First-principles data

At the SG4 level, a phosphorus-on-carbon substitution (P_C) (next to 6 Zr) in HfZr3C2 [P-3m1, No. 164] (1 in 12) (remark: doubtful: the average over energy may be far from the value at the Fermi level itself, and can even change the other way) shows a near-Fermi-level density of states (DOS, window half-width ≈ 0.4 eV) of 0.815 states/eV per atom.
At the hybrid DFT (HSE06) level, Hf5ZrC3N3 [P3m1] shows a near-Fermi-level density of states (DOS, window half-width ≈ 0.4 eV) of 0.184 states/eV per atom.
According to rMS-RPBEl, a neutral aluminum vacancy (V_Al) in TiAlN2 [I-42d, No. 122] (32-atom cell) has a near-Fermi-level density of states (DOS, window half-width ≈ 0.4 eV) of 0.398 states/eV per atom.
According to HISS, PtZn7 [Fm-3m, No. 225] has a near-Fermi-level density of states (DOS, window half-width ≈ 0.4 eV) of 0.198 states/eV per atom.
According to hybrid DFT (HSE06), Ta3Si [I-4, No. 82] has a near-Fermi-level density of states (DOS, window half-width ≈ 0.4 eV) of 0.469 states/eV per atom.
At the hybrid DFT (HSE06) level, Au4AgCu2 [Pbam, No. 55] shows a near-Fermi-level density of states (DOS, window half-width ≈ 0.4 eV) of 0.257 states/eV per atom.
According to DFT-PBEsol, WMo3Fe8 [P3m1, No. 156] (remark: doubtful) has a near-Fermi-level density of states (DOS, window half-width ≈ 0.4 eV) of 1.200 states/eV per atom, an electron spin polarization in an energy window around EF of 9.27 % and a highest spin moment of any atom of 1.037 μB.
At the HSEsol level, neutral zirconium on the niobium site (Zr_Nb) in ZrNbN2 [P63mc, No. 186] (32-atom cell) shows a near-Fermi-level density of states (DOS, window half-width ≈ 0.4 eV) of 0.306 states/eV per atom.
According to BEEF-vdW, In12Al11GeP20Sb4 [P3m1, No. 156] has a near-Fermi-level density of states (DOS, window half-width ≈ 0.4 eV) of 0.085 states/eV per atom.
According to SCAN, Pb substituting for As in AuBi2As [R3m] (1 in 7) has a near-Fermi-level density of states (DOS, window half-width ≈ 0.4 eV) of 0.442 states/eV per atom.
According to DFT-PBEsol, a neutral Al vacancy (site 4 of 4) in MnAl5 [P21/m] (36-atom cell) has a near-Fermi-level density of states (DOS, window half-width ≈ 0.4 eV) of 0.584 states/eV per atom, an electron spin polarization in an energy window around EF of -12.18 %, a net spin magnetic moment per cell of 2.455 μB and a highest spin moment of any atom of 1.373 μB.
According to DFT (r2SCAN), a lead-on-germanium substitution (Pb_Ge) (site 1 of 3) in MgLa2Ir3Ge4 [C222, No. 21] (1 in 12) has a near-Fermi-level density of states (DOS, window half-width ≈ 0.4 eV) of 0.541 states/eV per atom.
At the hybrid DFT (HSE06) level, a rhenium-on-indium substitution (Re_In) in TiAl3-type Pd3In [I4/mmm, No. 139] (1 in 8) shows a near-Fermi-level density of states (DOS, window half-width ≈ 0.4 eV) of 0.348 states/eV per atom.
According to r2SCAN+D3(BJ)-ATM, a tin-on-germanium substitution (Sn_Ge) (8-fold site) in hafnium digermanide (HfGe2) [C2/c, No. 15] (1 in 20) has a near-Fermi-level density of states (DOS, window half-width ≈ 0.4 eV) of 0.269 states/eV per atom.
At the DFT (r2SCAN) level, a neutral phosphorus vacancy (V_P) (9-fold site) in NbCoP [P31m, No. 157] (27-atom cell) shows a near-Fermi-level density of states (DOS, window half-width ≈ 0.4 eV) of 0.648 states/eV per atom.
According to HISS, AgCu7 [P2/m, No. 10] has a near-Fermi-level density of states (DOS, window half-width ≈ 0.4 eV) of 0.202 states/eV per atom.
According to DFT (r2SCAN), Al8SiCN4S2 [Amm2] has a near-Fermi-level density of states (DOS, window half-width ≈ 0.4 eV) of 0.101 states/eV per atom and a mixing energy relative to Al4CN2S and Al4SiN2S in the I-42m structure of 33.40 meV/atom.
At the DFT-PBEsol level, neutral manganese on the palladium site (Mn_Pd) in MnPd2Ga [I4/mmm, No. 139] (32-atom cell) shows a near-Fermi-level density of states (DOS, window half-width ≈ 0.4 eV) of 0.445 states/eV per atom, an electron spin polarization in an energy window around EF of -23.87 %, a net spin magnetic moment per cell of 34.33 μB and a highest spin moment of any atom of 3.752 μB.
According to mBEEF, a neutral cobalt vacancy (V_Co) in RuCo2PtAl4 [R-3m, No. 166] (32-atom cell) has a near-Fermi-level density of states (DOS, window half-width ≈ 0.4 eV) of 0.338 states/eV per atom.
According to DFT (LDA), TlMnVBr6 [P312, No. 149] has a near-Fermi-level density of states (DOS, window half-width ≈ 0.4 eV) of 0.480 states/eV per atom, an electron spin polarization in an energy window around EF of 99.98 % and a highest spin moment of any atom of 4.284 μB.
According to DFT-PBEsol, a tin-on-antimony substitution (Sn_Sb) (5-fold site) in La2Pd4AgSb3 [C222, No. 21] (1 in 9) has a near-Fermi-level density of states (DOS, window half-width ≈ 0.4 eV) of 0.457 states/eV per atom.
At the HSE06+D3(BJ) level, Zr2Pd3Te10 [P-1, No. 2] (remark: doubtful: the average over energy may be far from the value at the Fermi level itself, and can even change the other way) shows a near-Fermi-level density of states (DOS, window half-width ≈ 0.4 eV) of 0.356 states/eV per atom.
At the DFT (r2SCAN) level, a neutral cerium vacancy (V_Ce) in CeRu2Ge2 [I4/mmm, No. 139] (25-atom cell) shows a near-Fermi-level density of states (DOS, window half-width ≈ 0.4 eV) of 0.937 states/eV per atom, an electron spin polarization in an energy window around EF of 42.75 %, a net spin magnetic moment per cell of 3.247 μB and a highest spin moment of any atom of 0.778 μB.
According to DFT-PBEsol, Ga2Mg3Bi3 [Fmmm, No. 69] (remark: doubtful) has a near-Fermi-level density of states (DOS, window half-width ≈ 0.4 eV) of 0.376 states/eV per atom.